DFT results

Crystal & Symmetry & Case & Theory & Remark & Result \\
\hline
a-InGaO (In:Ga = 3:1) & - & In atom (bonded to 6 O; 3.82 Å from the defect) at an O vacancy (charge +2; the missing O was bonded to 1 In and 2 Ga; nearest metals Ga at 2.0 Å, Ga at 2.1 Å, In at 2.2 Å, Ga at 3.2 Å and In at 3.2 Å) & DFT-r2SCAN & such values missed their lab check, which had only other elements; a learned potential made the glass & nuclear quadrupole interaction constant C_Q(¹¹⁵In) 224 MHz; asymmetry parameter η of the electric field gradient tensor 0.54 \\
gas-phase dissociative electron attachment e⁻ + CuCl(py) → Cu(py)⁻ (as loosely held pieces) + Cl & - & py: pyridine & r²SCAN-D4//ωB97X-D3(BJ) & not checked against measurements & thermochemical threshold at 0 K 4.35 eV \\
gas-phase dissociative ionization e⁻ + SnF(dmamp) → Sn(dmamp) + F⁺ + 2 e⁻ & - & dmamp: 1-dimethylamino-2-methyl-2-propoxo & B2GP-PLYP-D3(BJ)//ωB97X-D3(BJ) & not checked against measurements & thermochemical threshold at 0 K 22.84 eV \\
wurtzite BeO & P63mc & As on Be's site & DFT-HSE06 & - & nearest-neighbor As-O distance (charge state -1) 1.98 Å; displacement of As from the lattice site in charge state -1 0.39 Å; nearest-neighbor As-O distance (charge state -3) 1.96 Å; displacement of As from the lattice site in charge state -3 0.77 Å; nearest-neighbor As-Be distance (charge state -5) 2.16 Å; displacement of As from the lattice site in charge state -5 0.35 Å \\
clean TiN (100) facet & - & reaction Hf(MeCp)2Me(OMe) → Hf(MeCp)2Me* + OMe* (Hf(MeCp)2Me(OMe) = methoxo(methyl)bis(methylcyclopentadienyl)hafnium), 1.16 nm² of surface per supercell & RPBE//r²SCAN+rVV10 & r2SCAN+rVV10 missed its lab check on barriers & energy barrier with respect to the adsorbed state 1.68 eV; E$_{TS}$ − E(separated reactants) 2.72 eV \\
interstitial O in a non-crystalline In-Ga-Zn mixed oxide (In:Ga:Zn = 4:1:1 by moles of metal) & - & site hosting a peroxide anion at net defect charge 0, cation–O distances 2.01 Å (Zn), 2.21 and 2.65 Å (both In) for one atom, 2.20 and 2.26 Å (both In) for the other & DFT-HSE06 & a learned potential made the glass; not checked against measurements, and a related check on crystals missed; the RPA puts such levels lower in energy; one site in one model; includes a lasting rearrangement of the glass & transition level ε(0/2−) measured down from the CBM 0.29 eV \\
gas-phase dissociative electron attachment e⁻ + InMe2(OPh) → InMe2 + OPh⁻ & - & - & PBE0-D3(BJ)//ωB97X-D3(BJ) & not checked against measurements & thermochemical threshold at 0 K 0.59 eV \\
interstitially incorporated Li in amorphous Si$_{2}$N$_{2}$O & - & E$_{F}$ halfway between the valence and conduction band edges & r²SCAN+rVV10 on r²SCAN geometries & not checked against measurements; a learned potential made the glass; the guest binds to a flaw of the glass in some cells & minimum-energy charge state q 1 e \\
C2H6 adsorbed on Si-terminated NbSi2(10-12) & - & - & detailed balance with unit sticking on r²SCAN+rVV10//rev-vdW-DF2 & the same calculation in rev-vdW-DF2 missed its lab check on binding energies & log10(k$_{des}$/s⁻¹) at 200 °C 11.9; log10(k$_{des}$/s⁻¹) at 300 °C 12.1; log10(k$_{des}$/s⁻¹) at 400 °C 12.2 \\
reaction Ru(CH2CHCHCH2)(PhEt)* → Ru(CH2CHCHCH)(PhEt)* + H* on Ru(10-15) & - & PhEt: ethylbenzene & optB88-vdW//rev-vdW-DF2 & the same calculation in rev-vdW-DF2 missed its lab check & activation energy (E$_{a}$) relative to the adsorbed reactant state 0.82 eV; apparent activation energy relative to the gas-phase reactant -3.63 eV \\
tetragonal (P42/nmc) HfO2 with Sc on 12.5% of the cation sites and F on 6.25% of the anion sites & - & stress-free, one quasi-random Hf28Sc4O60F4 cell & DFT-r2SCAN & the same calculation in r2SCAN+rVV10 missed its lab check; the tetragonal cell is distorted, and is tetragonal only on average & ε$_{r}$^S (static, mean) 26.0; lowest eigenvalue of the clamped static dielectric tensor 18.9; intermediate principal clamped static permittivity ε^S 28.0; largest principal static relative permittivity ε^S 31.2 \\
one F atom on defective freestanding ML h-BN (single V_B) & - & landing-site geometry & r²SCAN+rVV10 & - & calculated occupied–unoccupied gap at the Brillouin-zone centre (71-atom periodic sheet) 1.94 eV \\